Computed values

With HSE06 hybrid DFT, we obtain for SnCe3Cs3S8 (R-3m, #166) a calculated energy gap of 0.74 eV.
With r2SCAN+rVV10, we obtain for SnTl2SeS (P2_1/m, #11) a thallium 6s occupation number per atom of 1.8, an occupied Tl 6s band center relative to the valence band maximum of -5.38 eV, a thallium 6p occupation number per atom of 1.1, a tin 5s occupation number per atom of 1.5, an occupied Sn 5s band center relative to the valence band maximum of -6.89 eV and a tin 5p occupation number per atom of 2.0.
Calculations on UTl2KI6 (R3, #146) with r2SCAN+U yield a site-projected magnetic moment of U of 2.87 μB.
Calculations on BaFeO4 (Pnma) with r2SCAN+U yield a hole mass parallel to the c-axis of 3.3 m₀ and a hole eff. mass (b direction) of 4.4 m₀.
Calculations on LuCu3Fe4O12 (Im-3) with HSE06 hybrid DFT yield a largest magnitude of the magnetisation integrated over one Fe-centred atomic sphere of 3.97 μB.
Calculations on C16H18OS (P-1, #2) with r2SCAN+rVV10 yield a splitting of the top two valence bands of 0.29 eV.
Calculations on CuNi4Fe (Pmmm, #47) with r2SCAN meta-GGA yield an average volume per atom of 10.9 Å³ per atom.
With HSE06 hybrid DFT, we obtain for Rb2NaAmF6 (I4/m) a calculated E_g^dir of 3.62 eV.
With r2SCAN+rVV10, we obtain for VCrFr2S4 (Fddd, #70) a mean net atomic charge of Fr from Bader analysis of 0.84 e, a mean net atomic charge of Cr from Bader analysis of 1.19 e, a mean net atomic charge of V from Bader analysis of 1.48 e and a mean net atomic charge of S from Bader analysis of -1.09 e.
With r2SCAN meta-GGA, we obtain for Rh2PdGa2 (P4/mbm) an unscreened plasma energy of the conduction electrons of 4.70 eV, a smallest principal Drude plasma energy ħω_p of 4.36 eV, a lowest bulk plasmon energy of 13.32 eV, a plasmonic figure of merit −ε′/ε″ at 633 nm of 0.50, a solar absorptance α_s (opaque) of 35 % and a daylight transmittance of a 10 nm film of 29 %.
With r2SCAN meta-GGA, we obtain for AlNi2Zr5 (I4/mmm, #139) a logarithmic derivative of the magnetic moment with respect to volume of 2.87 and a modulus of hydrostatic compression of 113 GPa.
With HSE06 hybrid DFT, we obtain for Rh3MgO6 (P2/m, #10) a largest magnitude of the magnetisation integrated over one Rh-centred atomic sphere of 0.53 μB.
Calculations on AlPdIrHf (F-43m, #216) with r2SCAN meta-GGA yield a real part of the dielectric function at 633 nm of 0.54 and an ε″(633 nm) of 13.
With r2SCAN meta-GGA, we obtain for AuRuLa2C (P4/mmm, #123) an unscreened plasma energy of the conduction electrons of 4.65 eV, a smallest principal Drude plasma energy ħω_p of 3.96 eV, a lowest bulk plasmon energy of 8.09 eV, a plasmonic figure of merit −ε′/ε″ at 633 nm of 0.26, a solar absorptance α_s (opaque) of 44 % and a daylight transmittance of a 10 nm film of 33 %.
Calculations on Zn2GaAl2 (C2/m) with r2SCAN meta-GGA yield an aluminum 3p occupation number per atom of 2.4 and an occupied Al 3p band center relative to the Fermi level of -4.48 eV.
Calculations on CuI (P3m1) with r2SCAN+rVV10 yield a m_e* in the ab plane of 0.30 m₀ and an electron effective mass along the c axis of 0.19 m₀. When CuI (F-43m) is measured, the electron mass is 0.33 m_e (from emission band temperature shift, exciton-electron collision emission) and the electron mass is 0.33 m_e (weighted average over directions).
With r2SCAN meta-GGA, we obtain for V2Fe3Rh3 (Pmmm) a formation energy from the elements of -0.26 eV atom⁻¹.
Calculations on UCeNa2Se4 (P2/m, #10) with r2SCAN+rVV10 yield a mean net atomic charge of Na from Bader analysis of 0.86 e, a mean net atomic charge of Ce from Bader analysis of 1.78 e, a mean net atomic charge of U from Bader analysis of 1.84 e and a mean net atomic charge of Se from Bader analysis of -1.33 e.
With r2SCAN meta-GGA, we obtain for Na2SrMgP2O8 (P2_1/c, #14) a distance between the nearest phosphorus and oxygen atoms of 1.52 Å, a distance between the nearest magnesium and oxygen atoms of 2.01 Å, a distance between the nearest sodium and oxygen atoms of 2.27 Å and a distance between the nearest strontium and oxygen atoms of 2.56 Å.
Calculations on C3H7O2N (P-1, #2) with r2SCAN+rVV10 yield a mean Bader atomic volume of carbon of 7.1 Å^3, a mean Bader atomic volume of hydrogen of 5.6 Å^3, a mean Bader atomic volume of oxygen of 15.6 Å^3 and a mean Bader atomic volume of nitrogen of 17.1 Å^3.
Calculations on Al3Ni2V (P4/mmm, #123) with r2SCAN meta-GGA yield a principal component of the electric field gradient at the vanadium site of 1.39 ×10²¹ V/m², an EFG asymmetry parameter η at the V site of 0.00, a magnitude of the V quadrupole coupling constant of 1.75 MHz, a highest ν_NQR(V) of 0.376 MHz, a principal component of the electric field gradient at the nickel site of 1.55 ×10²¹ V/m² and an EFG asymmetry parameter η at the Ni site of 0.00.
With r2SCAN meta-GGA, we obtain for Ni6LaAs4 (P-6m2, #187) an absorption cross section per unit volume of a small sphere in water from 400 to 700 nm of 15 μm²/μm³ and an absorption cross section per unit volume of a small sphere in water from 700 to 1350 nm of 7.3 μm²/μm³.
Calculations on CrScZnO4 (Imma, #74) with r2SCAN+U yield a mean net atomic charge of Zn from Bader analysis of 1.34 e, a mean net atomic charge of Sc from Bader analysis of 2.07 e, a mean net atomic charge of Cr from Bader analysis of 1.84 e and a mean net atomic charge of O from Bader analysis of -1.31 e.
Calculations on MnYFrSe3 (Cmcm, #63) with r2SCAN+SOC yield a MAE density of 0.14 MJ/m³ and a magnetocrystalline energy of 0.16 meV per magnetic atom.